Calculated properties

| Crystal | Symmetry | Method | Density of states N(E) averaged over approximately E_F ± 0.2 eV [states/eV per atom] | Fermi velocity averaged over the Fermi surface [10⁵ m/s] |
|---|---|---|---|---|
| CGePbSe | R3m, rhombohedral | rev-vdW-DF2 | 0.364 | 7.626 |